First-principles data

HSE06 hybrid DFT run on Fe2PdNi6 (space group C2/m), (001) surface, 14.3 Å film finished: magnetic moment = 1.29 Bohr magnetons per atom
PET-OMAD-S (machine-learned potential) run on LaCN₂F (space group P2₁/m) finished: atomic volume = 13.7 Å³ per atom
HSE06 hybrid DFT run on AlRuBa₂O₆ (space group Fm3̄m) (remark: not the ground state) finished: magnetic moment = 0.30 Bohr magnetons per atom
DFT (PBEsol) run on Au₂TlKTe₂ (space group P3̄m1), (112̄0) slab, 7.0 Å thick film finished: valence band maximum below the vacuum level = 4.41 eV